Simulation summary

Q: What does LAK on r²SCAN geometries give for an O atom (bonded to 1 Ga and 2 Zn at 1.84 to 1.92 Å) in amorphous phase of In-Ga-Zn-O with 2:1:2 cation stoichiometry (quenched structure 4, no defects) (remark: such values missed their lab check; a learned potential made the glass)?
A: The electric quadrupole coupling constant C_Q of the O-17 nucleus is 4.77 MHz.

Task: estimate the scalar-relativistic r²SCAN result for an isolated neutral Li–Si atom pair (lowest-energy electronic solution found).
Answer: highest occupied orbital eigenvalue ε_H at 0.25 Å -7.28 eV, highest occupied orbital eigenvalue ε_H at 0.3 Å -6.70 eV, highest occupied orbital eigenvalue ε_H at 0.35 Å -5.85 eV, highest occupied orbital eigenvalue ε_H at 0.4 Å -5.45 eV, highest occupied orbital eigenvalue ε_H at 0.45 Å -5.33 eV and highest occupied orbital eigenvalue ε_H at 0.5 Å -5.29 eV

Q: What does transition-state theory on rev-vdW-DF2//r²SCAN+rVV10 give for the reaction C4H9* → C4H8 + H* at a full inhibitor layer of butanethiol (bound by BuSH → C4H9* + S* + ½ H2; 2.7 per nm²) on bare W(110) (1.48 nm² cell) (remark: r2SCAN+rVV10 missed its lab check on layers' densities and losses)?
A: The Arrhenius E_a of the forward reaction at 250 °C is 0.17 eV, the decadic logarithm of the rate constant for the forward step in s⁻¹ at 250 °C is 11.6, the lg(k_rev/s⁻¹), T = 250 °C is 11.0, the Arrhenius-form activation energy for release of the gaseous product from the surface at 250 °C is 1.09 eV and the log10 of the first-order rate constant for desorption of the gaseous product in s⁻¹ at 250 °C is 7.9.

Task: estimate the ωB97M-V//PBE0-D3(BJ) result for the gas-phase reaction AlCl2(SMe) → AlCl2 + SMe (remark: not checked against measurements).
Answer: enthalpy of bond dissociation at 298 K 371.1 kJ mol⁻¹, Gibbs energy change on reaction at 298 K and 1 bar 324 kJ mol⁻¹, Gibbs energy change on reaction at 500 K and 1 bar 290 kJ mol⁻¹ and Gibbs energy change on reaction at 700 K and 1 bar 256 kJ mol⁻¹

Q: What does r²SCAN+rVV10 give for the reaction HfCl4 → HfCl3* + Cl* (dissociative adsorption) on bare anatase TiO2(101) (1.16 nm² cell)?
A: The QTAIM (Bader) charge of the reacting Ti atom at the transition state is 2.33 e, the QTAIM (Bader) charge of the reacting O atom at the transition state is -1.26 e, the QTAIM (Bader) charge of the reacting Hf atom at the transition state is 2.50 e and the QTAIM (Bader) charge of the reacting Cl atom at the transition state is -0.60 e.

Q: What does RPBE give for Sn at a Σ = 13 (510)[001] symmetric tilt GB in body-centred cubic Mo (solute concentration at the boundary of 1 atom/0.76 nm²) (remark: only its sign in r2SCAN was checked against measurements)?
A: The Rice-Wang change in work of separation per solute atom, solute left in its as-cleaved position (negative if embrittling) is -1.52 eV.

Task: estimate the harmonic transition-state theory on RPBE//rev-vdW-DF2 result for the elementary step SiClF3* + * → SiF3* + Cl* on tetragonal WSi2(112) with Si termination.
Answer: log10 of the reverse rate constant in s⁻¹ at 300 °C, per site at unit coverages -4.6 and log10 of the reactive sticking coefficient at 300 °C -11.1

Task: estimate the r²SCAN result for iron in an interstitial position in monoclinic HfO2 (P21/c) (at the lowest point of the migration energy curve) (remark: a rival form or path lies close; the supercell may bias an open shell's anisotropy; not checked against measurements).
Answer: P_min (q = +3, E_F at VBM), lowest principal value of the elastic dipole tensor P_ij (P > 0 for expansion) 2.9 eV, middle of the three eigenvalues of the elastic dipole P, charge state q = +3, Fermi level pinned at the VBM, P > 0 for expansion 9.3 eV and most positive principal value of the elastic dipole tensor for charge state +3, Fermi level pinned at the VBM (positive for an expansive defect) 17.7 eV

Q: What does HSE give for an aluminum atom occupying an indium lattice site in zincblende InSb (atoms exchanged with reservoirs of the pure elements) (remark: an unsure finite-size correction; not checked against measurements)?
A: The midgap formation energy is -0.10 eV, the ground-state defect charge for E_F − E_V = E_g/2 is 0.00 e and the ΔE_f(q = 0) with the Fermi energy at the VBM is -0.10 eV.

Q: What does scalar-relativistic LDA give for an isolated neutral C–Si atom pair (lowest-energy state found, with respect to the isolated atoms) (remark: not checked against measurements)?
A: The potential energy of interaction with the atoms 0.7 Å apart is 83.36 eV, the potential energy of interaction with the atoms 0.8 Å apart is 52.84 eV, the potential energy of interaction with the atoms 0.9 Å apart is 33.03 eV, the potential energy of interaction with the atoms 1 Å apart is 19.09 eV, the potential energy of interaction with the atoms 1.1 Å apart is 9.394 eV and the potential energy of interaction with the atoms 1.2 Å apart is 3.014 eV.

Task: estimate the rev-vdW-DF2//r²SCAN+rVV10 result for the reaction O(surface) + 2 HCl(g) → 2 Cl(surface) + H2O(g) on Cl-substituted rutile SnO2(110) (initially bare, 1.6 O/nm² replaced, 2 Cl per O) (1.29 nm² supercell) (remark: not checked against measurements; sensitive to the slab's thickness).
Answer: average reaction energy from zero to this coverage -2.01 eV and coverage-averaged reaction energy, 0.8 nm⁻² → this coverage -2.03 eV

Q: What does LC-ωPBE-D3(BJ)/SMD//B3LYP-D4 give for the aqueous cleavage of the Si-N bond of Si(NH2)3-NHSiH3 (a cluster model of silicon nitride) by water (3 further explicit waters, in pure water, associative path) (remark: this method missed its lab check; ωB97M-V's Si-N barriers are far below those from measured etch rates)?
A: The largest free energy barrier at 25 °C measured from the reactants or any preceding minimum is 73.9 kJ mol⁻¹ and the decadic logarithm of the Eyring–Polanyi rate per bond in s⁻¹ at 25 °C in neat water is -0.2.